Computed values

| crystal | space group | system | theory | result |
|---|---|---|---|---|
| Mn2B3 | Cmcm | no spin | PBEsol | lattice constant a 2.783 Å; lattice constant b 17.79 Å; lattice constant c 2.991 Å; density 6.381 g/cm³; mean distance to the nearest neighbour 1.890 Å |
| HgTl2PbBr4 | C2/m | - | r²SCAN | lattice constant a 13.86 Å; lattice constant b 4.531 Å; lattice constant c 9.454 Å; density 6.829 g/cm³; mean distance to the nearest neighbour 3.132 Å; β of the conventional cell 111.5 ° |